{"formula": "YSc3", "sg": "Pmmn", "xc": "r2SCAN", "plasma energy [eV]": 2.64, "RMS Fermi velocity [×10⁵ m/s]": 2.91, "figure of merit ρ_0λ [×10⁻¹⁶ Ω m²]": 21.6, "minimum unscreened plasma frequency [eV]": 2.14, "largest principal plasma frequency [eV]": 3.31, "ρλ product along the best axis [×10⁻¹⁶ Ω m²]": 13.8}
{"formula": "Ba2Rh2Sn", "sg": "C2/c", "xc": "r2SCAN", "plasma energy [eV]": 2.48, "RMS Fermi velocity [×10⁵ m/s]": 3.32, "figure of merit ρ_0λ [×10⁻¹⁶ Ω m²]": 28.4, "minimum unscreened plasma frequency [eV]": 1.89, "largest principal plasma frequency [eV]": 3.26, "ρλ product along the best axis [×10⁻¹⁶ Ω m²]": 16.9}
{"formula": "Sc5Rh2In4", "sg": "Pbam", "xc": "r2SCAN", "plasma energy [eV]": 3.07, "RMS Fermi velocity [×10⁵ m/s]": 4.12, "figure of merit ρ_0λ [×10⁻¹⁶ Ω m²]": 22.8, "minimum unscreened plasma frequency [eV]": 2.24, "largest principal plasma frequency [eV]": 4.16, "ρλ product along the best axis [×10⁻¹⁶ Ω m²]": 14.2}
{"formula": "ScNiIn2", "sg": "Cmcm", "xc": "r2SCAN", "plasma energy [eV]": 3.66, "RMS Fermi velocity [×10⁵ m/s]": 4.87, "figure of merit ρ_0λ [×10⁻¹⁶ Ω m²]": 18.9, "minimum unscreened plasma frequency [eV]": 2.89, "largest principal plasma frequency [eV]": 4.35, "ρλ product along the best axis [×10⁻¹⁶ Ω m²]": 13.6}
{"formula": "Y3Zn3Al", "sg": "C2/m", "xc": "r2SCAN", "plasma energy [eV]": 2.60, "RMS Fermi velocity [×10⁵ m/s]": 2.67, "figure of merit ρ_0λ [×10⁻¹⁶ Ω m²]": 21.2, "minimum unscreened plasma frequency [eV]": 2.11, "largest principal plasma frequency [eV]": 3.07, "ρλ product along the best axis [×10⁻¹⁶ Ω m²]": 16.4}
{"formula": "V2W2Al", "sg": "C2/m", "xc": "r2SCAN", "plasma energy [eV]": 2.85, "RMS Fermi velocity [×10⁵ m/s]": 2.82, "figure of merit ρ_0λ [×10⁻¹⁶ Ω m²]": 18.8, "minimum unscreened plasma frequency [eV]": 2.46, "largest principal plasma frequency [eV]": 3.21, "ρλ product along the best axis [×10⁻¹⁶ Ω m²]": 16.3}
{"formula": "Mg9InGa2", "sg": "P4/mmm", "xc": "r2SCAN", "plasma energy [eV]": 7.34, "RMS Fermi velocity [×10⁵ m/s]": 10.7, "figure of merit ρ_0λ [×10⁻¹⁶ Ω m²]": 10.2, "minimum unscreened plasma frequency [eV]": 7.15, "largest principal plasma frequency [eV]": 7.44, "ρλ product along the best axis [×10⁻¹⁶ Ω m²]": 9.93}
{"formula": "YZnGa", "sg": "Imm2", "xc": "r2SCAN", "plasma energy [eV]": 4.88, "RMS Fermi velocity [×10⁵ m/s]": 5.70, "figure of merit ρ_0λ [×10⁻¹⁶ Ω m²]": 12.6, "minimum unscreened plasma frequency [eV]": 4.19, "largest principal plasma frequency [eV]": 5.72, "ρλ product along the best axis [×10⁻¹⁶ Ω m²]": 8.93}
{"formula": "Y4HfN5", "sg": "I4", "xc": "r2SCAN", "plasma energy [eV]": 3.95, "RMS Fermi velocity [×10⁵ m/s]": 7.72, "figure of merit ρ_0λ [×10⁻¹⁶ Ω m²]": 24.7, "minimum unscreened plasma frequency [eV]": 3.80, "largest principal plasma frequency [eV]": 4.24, "ρλ product along the best axis [×10⁻¹⁶ Ω m²]": 21.5}
{"formula": "TiV5Fe6", "sg": "Cmmm", "xc": "r2SCAN", "plasma energy [eV]": 4.56, "RMS Fermi velocity [×10⁵ m/s]": 3.73, "figure of merit ρ_0λ [×10⁻¹⁶ Ω m²]": 9.43, "minimum unscreened plasma frequency [eV]": 4.51, "largest principal plasma frequency [eV]": 4.65, "ρλ product along the best axis [×10⁻¹⁶ Ω m²]": 9.06}
{"formula": "TaNiPtCu", "sg": "I-4m2", "xc": "r2SCAN", "plasma energy [eV]": 2.29, "RMS Fermi velocity [×10⁵ m/s]": 2.38, "figure of merit ρ_0λ [×10⁻¹⁶ Ω m²]": 32.1, "minimum unscreened plasma frequency [eV]": 1.37, "largest principal plasma frequency [eV]": 2.64, "ρλ product along the best axis [×10⁻¹⁶ Ω m²]": 27.9}
{"formula": "HfZrP2S2", "sg": "Imm2", "xc": "r2SCAN", "plasma energy [eV]": 1.78, "RMS Fermi velocity [×10⁵ m/s]": 3.76, "figure of merit ρ_0λ [×10⁻¹⁶ Ω m²]": 63.6, "minimum unscreened plasma frequency [eV]": 0.81, "largest principal plasma frequency [eV]": 2.83, "ρλ product along the best axis [×10⁻¹⁶ Ω m²]": 27.2}
{"formula": "Ca3Ag8Zn3", "sg": "Immm", "xc": "r2SCAN", "plasma energy [eV]": 4.95, "RMS Fermi velocity [×10⁵ m/s]": 6.85, "figure of merit ρ_0λ [×10⁻¹⁶ Ω m²]": 15.0, "minimum unscreened plasma frequency [eV]": 4.57, "largest principal plasma frequency [eV]": 5.56, "ρλ product along the best axis [×10⁻¹⁶ Ω m²]": 12.5}
{"formula": "YMg2Cu2", "sg": "I4/mmm", "xc": "r2SCAN", "plasma energy [eV]": 6.16, "RMS Fermi velocity [×10⁵ m/s]": 7.02, "figure of merit ρ_0λ [×10⁻¹⁶ Ω m²]": 9.43, "minimum unscreened plasma frequency [eV]": 6.04, "largest principal plasma frequency [eV]": 6.23, "ρλ product along the best axis [×10⁻¹⁶ Ω m²]": 8.93}
{"formula": "Ti4Ta2C3P3", "sg": "C2/c", "xc": "r2SCAN", "plasma energy [eV]": 3.18, "RMS Fermi velocity [×10⁵ m/s]": 4.13, "figure of merit ρ_0λ [×10⁻¹⁶ Ω m²]": 20.6, "minimum unscreened plasma frequency [eV]": 2.55, "largest principal plasma frequency [eV]": 3.47, "ρλ product along the best axis [×10⁻¹⁶ Ω m²]": 17.1}
{"formula": "PdIn4Ga", "sg": "I4_1/amd", "xc": "r2SCAN", "plasma energy [eV]": 6.28, "RMS Fermi velocity [×10⁵ m/s]": 10.4, "figure of merit ρ_0λ [×10⁻¹⁶ Ω m²]": 13.5, "minimum unscreened plasma frequency [eV]": 6.16, "largest principal plasma frequency [eV]": 6.34, "ρλ product along the best axis [×10⁻¹⁶ Ω m²]": 13.1}